formula & space group & method & result \\
\hline
SnP$_{4}$O$_{11}$ & Cmce & DFT (r2SCAN) & average volume of tin atoms by Bader partitioning 23.2 Å³; average volume of phosphorus atoms by Bader partitioning 3.0 Å³; average volume of oxygen atoms by Bader partitioning 17.1 Å³ \\
KTaS$_{4}$ & C2/c & r²SCAN+rVV10 & average volume of potassium atoms by Bader partitioning 21.1 Å³; average volume of tantalum atoms by Bader partitioning 12.5 Å³; average volume of sulfur atoms by Bader partitioning 30.1 Å³ \\
Ca$_{3}$Ga$_{2}$Si$_{2}$ & C2/m & DFT (r2SCAN) & average volume of calcium atoms by Bader partitioning 15.1 Å³; average volume of gallium atoms by Bader partitioning 26.5 Å³; average volume of silicon atoms by Bader partitioning 33.7 Å³ \\
FeRh$_{5}$Pt$_{6}$ & Immm & DFT (r2SCAN) & average volume of iron atoms by Bader partitioning 9.5 Å³; average volume of rhodium atoms by Bader partitioning 13.7 Å³; average volume of platinum atoms by Bader partitioning 15.9 Å³ \\
Hf3Ni4Ge4 & Immm & DFT (r2SCAN) & average volume of hafnium atoms by Bader partitioning 13.7 Å³; average volume of nickel atoms by Bader partitioning 12.8 Å³; average volume of germanium atoms by Bader partitioning 17.3 Å³ \\
SnSbO$_{2}$Br & Cmcm & DFT (r2SCAN) & average volume of tin atoms by Bader partitioning 20.1 Å³; average volume of antimony atoms by Bader partitioning 18.5 Å³; average volume of oxygen atoms by Bader partitioning 13.2 Å³; average volume of bromine atoms by Bader partitioning 31.4 Å³ \\
Fe$_{2}$Ni$_{5}$Si & Pbam & DFT (r2SCAN) & average volume of iron atoms by Bader partitioning 10.1 Å³; average volume of nickel atoms by Bader partitioning 11.2 Å³; average volume of silicon atoms by Bader partitioning 11.6 Å³ \\
Sr2MnPd3Ge4 & P-4m2 & DFT (r2SCAN) & average volume of strontium atoms by Bader partitioning 18.3 Å³; average volume of manganese atoms by Bader partitioning 15.0 Å³; average volume of palladium atoms by Bader partitioning 22.0 Å³; average volume of germanium atoms by Bader partitioning 20.5 Å³ \\